Computed values

Compound  Space group  Case  Theory  Result
monoclinic CaCu2Sn2  C2/m  -1% uniaxial deformation along [001]  hybrid DFT (HSE06)  theoretical electronic band gap 0.00 eV
orthorhombic BaO6Pt2Sr  Amm2  -  hybrid DFT (HSE06)  theoretical lowest direct band-gap energy E_dir 2.572 eV
rhombohedral Ca2HgI4  R-3m  -  hybrid DFT (HSE06)  theoretical electronic band gap 3.96 eV
TlKHgTe  F-43m  -  hybrid DFT (HSE06)  formation energy per atom -0.53 eV/atom